Simulation summary

With binary-encounter-Bethe (BEB) theory on G0W0 levels//ωB97X-D3(BJ), we obtain for gaseous CF3CH=CHCF3 (name: (E)-1,1,1,4,4,4-hexafluoro-2-butene) (remark: not checked against measurements) a total ionisation cross section σ_ion for 200 eV electrons of 12.3 Å², a total ionisation cross section σ_ion for 500 eV electrons of 8.11 Å² and a total ionisation cross section σ_ion for 1000 eV electrons of 5.16 Å².